| compound | system | method | remark | result |
|---|---|---|---|---|
| elementary step CH$_3$NH$_2$* + * → CH$_3$NH* + H* on NbSi$_2$(10$\bar{1}$2) with Si termination | - | harmonic transition-state theory on RPBE//rev-vdW-DF2 | - | log10 of the backward rate constant in site⁻¹ s⁻¹ at 300 °C and unit coverages -0.3; log10 of the reactive sticking probability at 300 °C -7.6 |
| amorphous La2Si2O7 | reaction La-O + HF → La-F + H-O of one molecule with one La-O bond, lowest found in a search over such bonds | rev-vdW-DF2 on r2SCAN+rVV10 geometries | the same calculation in r2SCAN+rVV10 missed its lab check on reaction energies; a learned potential made the glass; the search is unsure in glasses with a metal; the attacked bond doesn't fully break | ΔE$_{rxn}$ (vs. free molecule + empty glass, negative = favourable) -2.45 eV |
| Ga + O⁻ dissociation channel of gas-phase GaO⁻ | - | ωB97M-V//ωB97X-D3(BJ) | not checked against measurements | dissociation energy D_0 5.07 eV |
| gaseous Ge(SH) | name: (sulfanyl)germanium | binary-encounter-Bethe (BEB) theory on Hartree-Fock orbitals with an ωB97M-V threshold | not checked against measurements | 8 eV total electron ionisation (EI) cross-section 0.160 Å²; 10 eV total electron ionisation (EI) cross-section 0.633 Å²; 12 eV total electron ionisation (EI) cross-section 1.54 Å²; 15 eV total electron ionisation (EI) cross-section 2.98 Å²; 20 eV total electron ionisation (EI) cross-section 5.01 Å²; 30 eV total electron ionisation (EI) cross-section 7.24 Å² |